1. Ba3Fe10SnO20 [C2/m]: r2SCAN+U average volume per atom 14 Å³/atom
2. TlGa3I4 [Cmmm]: r2SCAN+rVV10 average volume per atom 36 Å³/atom
3. Sr3Sm2PuN6 [C2/m]: DFT-r2SCAN average volume per atom 17 Å³/atom
4. IrPdZn4 [C2/m]: DFT-r2SCAN average volume per atom 14 Å³/atom
5. SrMo3(BO3)4 [P1]: r2SCAN+U average volume per atom 11 Å³/atom
6. SnNbMoO6 [P42nm]: r2SCAN+U average volume per atom 12 Å³/atom
7. PdRh2S4 [Fd-3m]: DFT-r2SCAN average volume per atom 17 Å³/atom
8. Y5Sn4 [Pnma]: DFT-r2SCAN average volume per atom 28 Å³/atom
9. ZrInBi2 [P4/mmm]: r2SCAN+rVV10 average volume per atom 26 Å³/atom
10. AgMnCl5 [Cc]: r2SCAN+U+rVV10 average volume per atom 23 Å³/atom
11. La3Zn2Ge3 [Cmcm]: DFT-r2SCAN average volume per atom 24 Å³/atom
12. SrIn2Se4 [Cccm]: r2SCAN+rVV10 average volume per atom 29 Å³/atom